Calculated properties

Formula  Symmetry  Method  Mean distance from P to its 4 nearest neighbours [Å]
Ga2AlN2P  Cm  PBE  2.271